Compound & Space group & System & Functional & Remark & Result \\
\hline
Ti/1H-WS$_2$ free-standing monolayer with one S2 double vacancy, both S atoms of a column removed (one Ti atom) & - & - & r2SCAN+rVV10 & not checked against measurements & cross-layer diffusion barrier starting at the landing site 4.37 eV \\
an N vacancy near the interface of Si3N4 on the polar faces of Al0.25Ga0.75N & - & 0.8 Å into the Al0.25Ga0.75N from interface 2, the N face, (000-1), of Al0.25Ga0.75N against Si3N4, at a site bonded to 3 Ga + 1 Si & r2SCAN & one site in one model; the same calculation in HSE06 missed its lab check & effective correlation energy U_eff at charge state +2 -0.53 eV; effective correlation energy U_eff at charge state +1 2.37 eV; effective correlation energy U_eff at charge state 0 0.23 eV; effective correlation energy U_eff at charge state -1 1.12 eV \\
cubic Cu-Pt compound Cu$_3$Pt & #221 & slip by 1/2[1$\bar{1}$0] on the (111) plane, between atomic planes 2.13 Å apart & RPBE on r2SCAN geometries & not checked against measurements & unstable stacking fault energy γ$_{usf}$ with in-plane relaxation also allowed 252 mJ/m² \\
B2 nickel monoaluminide & #221 & point defect Pd$_{\mathrm{Al}}$ & r2SCAN & not checked against measurements & Ω$_{rel}$ 2.2 Å3; formation energy sensitivity to equibiaxial tensile strain in the (001) plane, ∂E$_{form}$/∂ε -18 meV/%; dE_f/dε (uniaxial stress ∥ [100], tensile ε > 0) -5 meV/% \\